Computed values

Compound	System	Method	Remark	Binding energy of the Ir 4f7/2 photoemission line (zero at the Fermi level, calibrated using one measured line) [eV]	ΔBE(Ir 4f7/2) vs. the substrate peak [eV]
bare (111)-oriented iridium surface	surface Ir atom (bonded to H and 9 Ir; level with the adsorbate-free surface's top heavy atom; one of 6 alike) beside reacted RuCp2 (split into C10H8Ru (on Ir) and 2 × H (on Ir)), adsorbate coverage of 0.98 per nm²	RPBE ΔSCF on r2SCAN+rVV10 geometries	its lab check passed, but had no case like this; other products may be lower	60.34	-0.47